hexagonal Mg3PdPt2Ga3 (P-62m, no. 189) by r2SCAN meta-GGA → calculated energy band gap 0.00 eV
tetragonal NdMn2Ge2 (I4/mmm, no. 139) by r2SCAN meta-GGA → total magnetization excluding 4f moments 0.00 μB per formula unit